First-principles data

We ran DFT (r2SCAN) on Ti3Fe5O12 (P1, No. 1) and found that its largest site-resolved magnetic moment is 3.70 Bohr magnetons, its volume magnetization μ_0M is 0.68 T and its energetic preference for ferromagnetism over the lowest-lying alternative ordering is -65 meV per magnetic atom. When V6Al2O9 (C2/m, No. 12) is calculated with r²SCAN+U, the largest site-resolved magnetic moment is 2.15 Bohr magnetons, the volume magnetization μ_0M is 0.00 T and the energetic preference for ferromagnetism over the lowest-lying alternative ordering is -346 meV per magnetic atom. When Mn2YCaO6 (Pmn21, No. 31) is calculated with DFT (r2SCAN), the largest site-resolved magnetic moment is 2.98 Bohr magnetons, the volume magnetization μ_0M is 0.76 T, the absolute DOS spin polarization at E_F is 100 % and the energetic preference for ferromagnetism over the lowest-lying alternative ordering is 23 meV per magnetic atom. When AuAgF5 (C2/c, No. 15) is calculated with DFT (r2SCAN), the largest site-resolved magnetic moment is 0.39 Bohr magnetons, the volume magnetization μ_0M is 0.00 T and the energetic preference for ferromagnetism over the lowest-lying alternative ordering is -39 meV per magnetic atom.